Computed values

Task: estimate the the RPA on formation and cohesion (on PBEsol's orbitals) result for SrY2O4 in Cmcm.
Answer: E_f (RPA) -3.60 eV per atom and cohesive energy E_coh from ACFDT-RPA 6.34 eV per atom

Task: estimate the r2SCAN result for AgPb2ReO6 in P-1.
Answer: formation energy per atom -1.36 eV per atom

Q: What does r²SCAN+rVV10 give for cobalt rhodium chloride (Co₂RhCl₆) in Pnnm, No. 58?
A: The average volume per atom is 19.6 Å³/atom.

Q: What does r2SCAN give for CsAuGa in P21/c?
A: The formation energy per atom is -0.12 eV per atom.

Task: estimate the PBE result for cesium hexafluoroniobate (CsNbF₆) in R3m, No. 160.
Answer: calculated direct gap Eg^dir 5.65 eV

Q: What does r2SCAN give for titanium niobium sulfide (Ti₂Nb₂S₇) in P3m1, No. 156?
A: The mass density is 3.89 g/cm^3, the energy relative to the most stable decomposition products is 95 meV atom⁻¹, the cohesive energy Ec is 5.26 eV per atom and the electronic DOS g(EF) is 0.56 per eV per atom.

Q: What does r²SCAN+rVV10 give for RhSbSe in P2₁3, No. 198?
A: The average volume per atom is 19.9 Å³/atom.

Task: estimate the r2SCAN result for niobium vanadium oxide (NbV₂O₆) in P3̄1m, No. 162.
Answer: average volume per atom 10.3 Å³/atom

Task: estimate the PBE result for cesium potassium tantalum sulfide (Cs₂KTaS₄) in I4̄2m, No. 121.
Answer: magnetic moment 0.00 Bohr magnetons per atom

Q: What does r2SCAN give for the Sc-Al compound ScAl₂ in P6/mmm, No. 191?
A: The formation energy per atom is -0.50 eV per atom.
As measured, ScAl2 (Fd-3m) has a formation enthalpy of -141.6 kJ/mol (reaction calorimetry).

Q: What does r²SCAN+rVV10 give for rhombohedral B4C in R-3m?
A: The mass density is 2.49 g/cm^3 and the cohesive energy Ec is 6.63 eV per atom.
In the lab, it shows a density of 2.5 g/cm³ (bulk ceramic) and a cohesive energy of 3020 kJ/mol.

Q: What does PBE0 give for rubidium hexafluorobismuthate (RbBiF₆) in R3̄, No. 148?
A: The calculated direct gap Eg^dir is 6.36 eV, the mass density is 4.61 g/cm^3 and the energy relative to the most stable decomposition products is -92 meV atom⁻¹.

Task: estimate the r²SCAN+rVV10 result for potassium hafnium telluride (KHf₃Te₆) in R3̄, No. 148 (no spin).
Answer: calculated E_gap 0.00 eV

Task: estimate the PBE result for copper iron sulfide (Cu₂FeS₄) in P4̄2m, No. 111.
Answer: formation energy per atom -0.19 eV per atom

Task: estimate the HSE06 result for thallium tungsten oxide (Tl₄WO₅) in P2₁, No. 4.
Answer: calculated E_gap 2.71 eV

Q: What does r2SCAN give for Ce3Sc4O12 in R3?
A: The calculated E_gap is 2.40 eV.